[r²SCAN] amorphous In-Zn oxide (In:Zn = 2:1), Zn atom (bonded to 4 O; 2.35 Å from the defect) at an O vacancy (charge 0; the missing O was bonded to 1 In and 3 Zn; nearest metals Zn at 1.9 Å, In at 2.2 Å, Zn at 2.3 Å, Zn at 2.3 Å and In at 3.3 Å) (remark: not checked against measurements; a learned potential made the glass; includes a lasting rearrangement of the glass; with the core hole its sign may differ): Zn 1s BE shift (initial state only) vs. mean Zn BE of the defect-free film = 0.36 eV, Zn 1s binding energy shift without final-state effects, relative to the same atom in the absence of the defect = -0.05 eV
[r²SCAN on HSE06 geometries] c-BN, complex formed by C on the B site and C on the N site, charge +1, spin 1/2, about Cs symmetry, nucleus: N with 4 B at 1.55 to 1.59 Å, 2.52 Å from the atom with the most spin, mean of 2 alike: ¹⁴N quadrupole coupling constant e²qQ/h = 0.33 MHz, site spin magnetisation (Voronoi-cell integration) = 0.052 electrons
[LAK on r²SCAN geometries] a-Ga2O3, O atom (bonded to 3 Ga; 3.77 Å from the defect) at an O vacancy holding one H (charge -1; as H on metal; the missing O was bonded to 3 Ga; nearest metals Ga at 1.9 Å, Ga at 1.9 Å, Ga at 2.0 Å, Ga at 2.6 Å and Ga at 3.2 Å) (remark: such values missed their lab check; a learned potential made the glass; metals trap two of the electrons): NQCC C_Q for ¹⁷O = 4.67 MHz
[r²SCAN+rVV10] isolated Nb atom on a suspended pristine 1T-PtS2 monolayer, where it lands, in a periodic sheet of 48 atoms: absolute HOMO level on the vacuum scale, atom side = -5.41 eV, bottom empty electronic level, measured from the vacuum level on the side where the atom sits = -5.09 eV
[optB86b-vdW on r²SCAN geometries] Mo2C (Pbcn), Si migration by the vacancy mechanism, on Mo's site, paired with a vacancy of Mo, axes a < c < b (remark: the same calculation in r2SCAN missed its lab check): extrinsic diffusion activation energy (fixed vacancy concentration) = 2.24 eV
[ωB97M-V/SMD//B3LYP-D4] fifth intermediate in the aqueous cleavage of the Si-N bond of Si(OSiH3)(NH2)2-NHSiH3 (a cluster model of silicon oxynitride) by two HF, 3 further explicit waters, etchant at 1 mol/L, its parts already together, associative path; at this point: adduct: Si–N(leaving group) Wiberg bond index = 0.46, partial charge on the central Si from IAO population analysis = 1.81 e, IAO charge q(N) of the leaving atom = -0.94 e, Si–F Wiberg index for the newly created bond = 0.48
[PBEsol on HSE06 geometries] zinc-blende GaAs (F-43m), Si on As's site next to a vacancy of Ga, charge -1, spin 1/2, about Cs symmetry, nucleus: Ga with 4 As at 2.45 to 2.47 Å, 2.46 Å from the atom with the most spin, mean of 2 alike (remark: this charge is never the stable one; not a gapped ground state in this method; the isotropic part lacks core polarization): isotropic hyperfine parameter a(⁶⁹Ga) = -11.6 MHz, dipolar hyperfine coupling T(⁶⁹Ga) (A∥ = A_iso + 2T) = 3.72 MHz
[HISS + transition-state theory with r²SCAN prefactors] O vacancy binding two H atoms in amorphous In-Ga-Zn-O (In:Ga:Zn = 2:1:1), mean over sites (remark: a learned potential made the glass; not checked against measurements; a larger cell would probably lower r2SCAN's barrier at some sites): log10 of the per-second rate, lowest barrier, for 2 M–H → H2 at charge 0 and 100 °C = -8.2, log10 of the per-second rate, lowest barrier, for 2 M–H → H2 at charge 0 and 250 °C = -1.9
[r²SCAN+rVV10] α-cristobalite SiO2(101) surface with 4.9 single silanol groups/nm², reaction O-Zr(NMe2)(OH)2* + H2O → O-Zr(OH)3* + HNMe2 (co-reactant's ligand exchange; following O-H* + Zr(NMe2)4 → O-Zr(NMe2)3* + HNMe2 and then O-Zr(NMe2)3* + H2O → O-Zr(NMe2)2(OH)* + HNMe2 and then O-Zr(NMe2)2(OH)* + H2O → O-Zr(NMe2)(OH)2* + HNMe2; the grafted Zr is bonded to one O and one OH of the surface), 1.63 nm² cell (remark: charges from the smooth valence density): Bader atomic charge on the reacting Zr centre at the saddle point = 2.65 e, Bader atomic charge on the reacting N centre at the saddle point = -1.29 e, Bader atomic charge on the reacting O centre at the saddle point = -1.33 e, Bader atomic charge on the reacting H centre at the saddle point = 0.62 e
[r²SCAN on HSE06 geometries] wurtzite GaN (P63mc), Sr on Ga's site, charge 0, spin 1/2, about Cs symmetry, nucleus: Ga with 4 N at 1.93 to 1.95 Å, 4.61 Å from the atom with the most spin, mean of 2 alike: CQ(⁶⁹Ga) = -4.78 MHz, site spin magnetisation (Voronoi-cell integration) = 0.004 electrons
[r²SCAN ΔSCF on r²SCAN+rVV10 geometries] clean (100) surface of MgO, F atom (in F5W; bonded to W, and to Mg of the surface; one of 3 alike) of the adsorbed product of the step WF6 → WF5* + F*, coverage 0.71 per nm² (remark: its lab check passed, but had no case like this; the product may have lower forms): F 1s BE (vs. E_vac of the adsorbate-free surface, one-point calibration to experiment) = 689.42 eV
[HSE06 + transition-state theory with a kT/h prefactor] threefold-coordinated Si with two O and one Si neighbours and an unpaired dangling bond, near the SiO2/Si(001) interface (model 2), 0.9 Å into the amorphous SiO2 from interface 1, total charge 0, reaction: Si-Cl + H2O → Si-OH + HCl (remark: one path at one site in one model; not checked against measurements): log10 of the ZPE-corrected forward rate constant in s⁻¹ at 125 °C = -4.9, log10 of the ZPE-corrected forward rate constant in s⁻¹ at 400 °C = 2.6, zero-point-corrected log10 of the reverse reaction rate in s⁻¹ at 125 °C = -8.8, zero-point-corrected log10 of the reverse reaction rate in s⁻¹ at 400 °C = 0.3
[optB88-vdW//rev-vdW-DF2] Ti(CH3)2 adsorbed on Si/Ti-terminated C54-TiSi2(131) (axes a < b < c) (remark: the same calculation in rev-vdW-DF2 missed its lab check): formation energy E_f with respect to solid titanium and gaseous CH4 and H2 = -0.85 eV
[GGA-PBEsol] single Ag adatom at an A step (with a square microfacet) of Al(111): energy change on moving from the terrace to the foot of the step = -0.750 eV
[LAK on r²SCAN geometries] amorphous In-Zn mixed oxide with a molar In-to-Zn ratio of 5:1, O atom (bonded to 3 In; 3.93 Å from the defect) at an O vacancy (charge +2; the missing O was bonded to 4 In; nearest metals In at 2.0 Å, In at 2.5 Å, In at 2.9 Å, In at 3.0 Å and Zn at 3.2 Å) (remark: such values missed their lab check; a learned potential made the glass; includes a lasting rearrangement of the glass): NQCC C_Q for ¹⁷O = 3.54 MHz
[r²SCAN on HSE06 geometries] theta-Al2O3, complex formed by Hf on the Al site and Si on the Al site, charge +1, spin 1/2, on the Al site with 4 O at a mean 1.77 Å and the Al site with 6 O at a mean 1.93 Å, about Cs symmetry, nucleus: Al with 6 O at 1.81 to 2.00 Å, 3.05 Å from the atom with the most spin, mean of 2 alike (remark: this charge is never the stable one; the isotropic part lacks core polarization): isotropic hyperfine parameter a for ²⁷Al = 66.6 MHz, ²⁷Al dipolar hyperfine coupling b (A∥ = a_iso + 2b) = 1.75 MHz